Simulation summary

BiGa15N16 (space group P3m1) | r²SCANh | calculated band gap including spin-orbit coupling: 1.36 eV | crystallographic density D_x: 6.53 g cm⁻³ | formation energy with respect to competing phases: 131 meV per atom